Computed values

An Ir_Zn center (site 2 of 2) in alpha-trizinc divanadate (site fraction 1/6) was studied in mBEEF (remark: doubtful: it includes the strain energy of another functional's geometry), where its energy of substitution equals 4.08 eV.
An Au_Cu center (4-fold site) in As4Ca2Cu3Ni (P-4m2, No. 115) (site fraction 1/12) was studied in DFT-r2SCAN, where its energy of substitution equals 0.48 eV.
A B_C center in AlC2V4 (Cmcm, No. 63) (site fraction 1/12) was studied in MACE-MPA-0 (machine-learned potential), where its energy of substitution equals 0.65 eV.
A potassium-for-rubidium substitution in RbAuTe (P6$_3$/mmc) (site fraction 1/8) was studied in PET-OMat-S (machine-learned potential), where its energy of substitution equals 0.02 eV.
An In_Ge center in ordered Mg1.5Zn0.5GeO4 (R-3m, No. 166) (site fraction 1/4) was studied in DFT-r2SCAN, where its energy of substitution equals 2.76 eV.
Within DFT (LDA), Zr substituting for Sc in ScCu2Si2 (I4/mmm) (1 in 5) (remark: doubtful: it includes the strain energy of another functional's geometry) is found to have an energy of substitution of 0.09 eV.
A Zr_Ba center (14-fold site) in Ba2Mg3Si4 (P-1, No. 2) (site fraction 1/8) was studied in MS0 (remark: doubtful: it includes the strain energy of another functional's geometry), where its energy of substitution equals 2.52 eV.
A Fe_Rh center in GaRhV6 (Pm-3, No. 200) (site fraction 1/4) was studied in r2SCAN+rVV10, where its energy of substitution equals 1.13 eV.
Within r2SCAN+SOC, a Cu_Ag center in Ag2Al3Sr (P6/mmm, No. 191) (site fraction 1/12) (remark: doubtful: it includes the strain energy of another functional's geometry) is found to have an energy of substitution of 0.04 eV.
Within DFT-PBEsol, O substituting for C (site 1 of 2) in Nb4WC2N3 (P3m1) (1 in 8) is found to have an energy of substitution of -3.93 eV.
Within DFT-r2SCAN, a Zn_Al center (site 4 of 4) in Al2InP3 (P3m1, No. 156) (site fraction 1/16) is found to have an energy of substitution of 1.47 eV.
A Ru_Ag center in chalcopyrite silver aluminium diselenide (site fraction 1/10) was studied in MACE-MPA-0+D3(BJ) (machine-learned potential), where its energy of substitution equals 2.57 eV.
Within DFT-r2SCAN, a Ta_Sc center in Pt2ScSi2 (P4/nmm, No. 129) (site fraction 1/8) is found to have an energy of substitution of 2.35 eV.
Within r2SCAN+SOC, a Sn_Ge center in Ge2LaPd4 (P4_2/mnm, No. 136) (site fraction 1/8) (remark: doubtful: it includes the strain energy of another functional's geometry) is found to have an energy of substitution of 0.32 eV.
Within DFT-HSE06, a Bi_Sn center (site 1 of 2) in PbSn3Te4 (Cmmm, No. 65) (site fraction 1/12) (remark: doubtful: it includes the strain energy of another functional's geometry) is found to have an energy of substitution of 0.81 eV.
An Al_Ge center in stannite copper cadmium germanium selenide (I-42m, No. 121) (site fraction 1/4) was studied in DFT (LDA) (remark: doubtful: it includes the strain energy of another functional's geometry), where its energy of substitution equals -1.39 eV.
Within SevenNet-0 (machine-learned potential), Lu substituting for Yb in YbHg (Pm-3m) (1 in 16) is found to have an energy of substitution of 0.47 eV.
Within DFT-PBEsol, a Se_S center (next to 3 Cr and 1 Ni) in Cr4GaNiS8 (I-4m2, No. 119) (site fraction 1/16) is found to have an energy of substitution of 0.52 eV.
Within DFT-r2SCAN, a Pb_As center in AsBaPRu2 (I4mm, No. 107) (site fraction 1/5) is found to have an energy of substitution of 2.20 eV.
Hf substituting for Ti in Ti3Ir2Sn3 (P-62m) (1 in 9) was studied in MACE-MPA-0 (machine-learned potential), where its energy of substitution equals -0.12 eV.
Within DFT-HSE06, a Mo_Zn center in NTi2Zn MAX phase (site fraction 1/8) is found to have an energy of substitution of 1.34 eV.
A Te_Br center in As7BrCuPS7 (P2_1/c, No. 14) (site fraction 1/4) was studied in MACE-MPA-0+D3(BJ) (machine-learned potential), where its energy of substitution equals 1.42 eV.
Within SOGGA, an Al_Sn center (site 3 of 3) in BaS4Sn3 (Pm, No. 6) (site fraction 1/12) (remark: doubtful: it includes the strain energy of another functional's geometry) is found to have an energy of substitution of 0.25 eV.
Within rev-vdW-DF2, a Mo_Ta center in Co3CuNbTa (Amm2, No. 38) (site fraction 1/6) (remark: doubtful: it includes the strain energy of another functional's geometry) is found to have an energy of substitution of 0.53 eV.